LDA predicts that PbZn3Te4 (R3m) (remark: without LO-TO splitting) has a highest zone-center phonon frequency of 196 cm-1.

HISS gives WIr3 (Pm-3m) (remark: without LO-TO splitting) a highest zone-center phonon frequency of 180 cm-1.

vdW-DF3-opt1 predicts that LiTlO (R-3m) (remark: without LO-TO splitting) has a highest zone-center phonon frequency of 511 cm-1.

MACE-MPA-0 (machine-learned potential) predicts that SrYAgSe3 (Cmcm) (remark: without LO-TO splitting) has a highest zone-center phonon frequency of 186 cm-1.

HSE06 gives C54 TiGe2 (Fddd) (-1% biaxial strain in the (001) plane) (remark: without LO-TO splitting) a highest zone-center phonon frequency of 324 cm-1.

r2SCAN gives Ag2HgGeS4 (I-42m) (ε_biax = -1% in the (001) plane) (remark: without LO-TO splitting) a highest zone-center phonon frequency of 376 cm-1.

MACE-MPA-0 (machine-learned potential) gives Pd2Si (Fm-3m) (remark: without LO-TO splitting) a highest zone-center phonon frequency of 293 cm-1.

PBEsol predicts that Sn2CGe (P63mc) (remark: without LO-TO splitting) has a highest zone-center phonon frequency of 529 cm-1.

MACE-MPA-0 (machine-learned potential) gives NiAl5 (C2/m) (remark: without LO-TO splitting) a highest zone-center phonon frequency of 340 cm-1.

PBEsol gives ScPb (Cmcm) (remark: without LO-TO splitting) a highest zone-center phonon frequency of 205 cm-1.

PET-OMAD-S (machine-learned potential) predicts that B2AsP (P-4m2) (remark: without LO-TO splitting) has a highest zone-center phonon frequency of 744 cm-1.

r2SCAN predicts that Ga2Al2P3Sb (Amm2) (remark: without LO-TO splitting) has a highest zone-center phonon frequency of 416 cm-1.